DFT results

Q: What does r2SCAN+rVV10 with HSE06 band edges give for a MgCu2-type ScNi2(110) contact to cubic LaAlO3(110) (remark: this method failed a lab check: a barrier's change between two metals on one substrate)?
A: The Φ_Bn is 0.86 eV and the Φ_Bp is 4.01 eV.

Q: What does r2SCAN+rVV10 with HSE06 band edges give for Mg(0001)/fluorite-structured ThO2(111)?
A: The Φ_Bn is 1.60 eV.

Task: estimate the r2SCAN with HSE06 band edges result for a PtSi/CdS(0001) Schottky junction (remark: this method failed a lab check: a barrier's change between two contacts on one III–V crystal; this method failed a lab check: a barrier's change between two nitrides or other such compounds on Si or Ge).
Answer: Φ_Bn 0.00 eV and Φ_Bp 2.16 eV

Task: estimate the r2SCAN+rVV10 with HSE06 band edges result for a hexagonal AuSn(10-11) contact to orthorhombic Sr2SnS4(100) (remark: this method failed a lab check: a barrier's change between two metals on one substrate).
Answer: Φ_Bn 1.11 eV and Φ_Bp 2.47 eV

Task: estimate the r2SCAN+rVV10 with HSE06 band edges result for a body-centered cubic Nb(100) contact to enargite-type Cu3PSe4(110) (remark: this method failed a lab check: a barrier's change between two metals on one substrate).
Answer: Φ_Bn 0.69 eV and Φ_Bp 0.38 eV

Q: What does r2SCAN with HSE06 band edges give for a Cr/Si(111) Schottky junction?
A: The Φ_Bn is 0.57 eV and the Φ_Bp is 0.55 eV.
Experiment gives Cr on Si a Schottky barrier for electrons of 0.61 eV (300 K, n-type, approximate) and a Schottky barrier for holes of 0.5 eV (300 K).

Q: What does r2SCAN+rVV10 with HSE06 band edges give for a cubic YSb(100) contact to tetragonal ZnF2(100) (remark: this method failed a lab check: a barrier's change between two metals on one substrate)?
A: The Φ_Bn is 0.47 eV and the Φ_Bp is 5.68 eV.

Q: What does r2SCAN with HSE06 band edges give for a HfIr3/6H-SiC(000-1) Schottky junction (remark: this method failed its lab check)?
A: The Φ_Bn is 0.99 eV and the Φ_Bp is 1.92 eV.

Q: What does r2SCAN with HSE06 band edges give for a Ru2Si/Si(100) Schottky junction, with Zn segregation (remark: this method failed its lab check)?
A: The Φ_Bn is 0.72 eV and the Φ_Bp is 0.40 eV.

Task: estimate the r2SCAN with HSE06 band edges result for a Hf2Pd/AlP(110) Schottky junction (remark: this method failed its lab check).
Answer: Φ_Bn 0.44 eV and Φ_Bp 1.82 eV

Q: What does r2SCAN+rVV10 with HSE06 band edges give for a δ-TaNi3(001) contact to SnSe(010) [Cmcm] (remark: this method failed a lab check: a barrier's change between two metals on one substrate)?
A: The Φ_Bn is -0.06 eV and the Φ_Bp is 0.55 eV.

Q: What does r2SCAN+rVV10 with HSE06 band edges give for a tetragonal Ti5Si4(100) contact to CaFe2O4-type SrY2O4(100) (remark: this method failed a lab check: a barrier's change between two metals on one substrate)?
A: The Φ_Bn is 1.30 eV and the Φ_Bp is 4.00 eV.

Task: estimate the r2SCAN with HSE06 band edges result for an YTe/GaN(000-1) Schottky junction (remark: this method failed its lab check).
Answer: Φ_Bn 0.04 eV and Φ_Bp 3.12 eV

Task: estimate the r2SCAN with hybrid band edges result for the a-Ba0.8Zr0.2O1.2–1L WSe2 interface (remark: a learned potential made the glass; this method failed its lab check).
Answer: conduction band offset (barrier for electrons) 2.661 eV and valence band offset (barrier for holes) -0.219 eV

Task: estimate the r2SCAN+rVV10 with HSE06 band edges result for a cubic TmAu(110) contact to orthorhombic Sr3GeO(100) (remark: this method failed a lab check: a barrier's change between two metals on one substrate; 4f levels left out).
Answer: Φ_Bn 0.72 eV and Φ_Bp -0.07 eV

Task: estimate the r2SCAN+rVV10 with HSE06 band edges result for P-3m1 Ta2C(0001) on P63mc BeO(0001)A (remark: this method failed a lab check: a barrier's change between two metals on one substrate).
Answer: Φ_Bn 4.17 eV and Φ_Bp 5.43 eV

Task: estimate the r2SCAN with HSE06 band edges result for an YPd3/O-terminated diamond(110) Schottky junction (remark: this method failed its lab check).
Answer: Φ_Bn 3.02 eV and Φ_Bp 2.28 eV

Q: What does r2SCAN with HSE06 band edges give for an Er5Si3/GaN(000-1) Schottky junction (remark: this method failed its lab check; 4f levels left out)?
A: The Φ_Bn is 0.55 eV and the Φ_Bp is 2.60 eV.

Task: estimate the r2SCAN+rVV10 with HSE06 band edges result for P4/mmm FeNi(001) on Pbca HfO2(010) (remark: this method failed a lab check: a barrier's change between two metals on one substrate).
Answer: Φ_Bn 0.75 eV and Φ_Bp 5.26 eV

Q: What does r2SCAN+rVV10 with HSE06 band edges give for a Cu3Au-type VIr3(111) contact to rhombohedral Al2O3(01-12) (remark: this method failed a lab check: a barrier's change between two metals on one substrate)?
A: The Φ_Bn is 4.22 eV and the Φ_Bp is 3.98 eV.

Task: estimate the r2SCAN with HSE06 band edges result for a CrB2/6H-SiC(000-1) Schottky junction (remark: this method failed its lab check).
Answer: Φ_Bn 0.66 eV and Φ_Bp 2.25 eV

Task: estimate the r2SCAN+rVV10 with HSE06 band edges result for a hexagonal TaSi2(0001) contact to cubic InAs(110) (remark: this method failed a lab check: a barrier's change between two metals on one substrate).
Answer: Φ_Bn -0.50 eV and Φ_Bp 0.80 eV

Task: estimate the r2SCAN+rVV10 with HSE06 band edges result for a NbSe2 contact to 1L phosphorene (remark: this method failed a lab check: a barrier's change between two contacts, against spectra).
Answer: Φ_Bn 1.316 eV and Φ_Bp 0.201 eV

Task: estimate the r2SCAN+rVV10 with HSE06 band edges result for a cubic TiRu(100) contact to cubic ScN(100) (remark: this method failed a lab check: a barrier's change between two metals on one substrate).
Answer: Φ_Bn -0.07 eV and Φ_Bp 1.00 eV